First-principles data

DFT-PBE predicts that rhombohedral Cu3Ni3Sn2 (R-3m, rhombohedral) (pressure: 10 GPa) has a density of states within about 0.2 eV of the Fermi level of 0.404 states/eV per atom.